Computed values

Formula & Symmetry & Method & E_f [eV per atom] \\
\hline
RbNbB2O6 & Cc, #9 & r²SCAN & -2.71 \\
BaHgAsH & R3m & HSE & -0.38 \\